First-principles data

r2SCAN+rVV10 predicts that KSbBr4 (space group C2/c) has an avg. Bader charge (K) of 0.85 e, an avg. Bader charge (Sb) of 1.43 e and an avg. Bader charge (Br) of -0.57 e.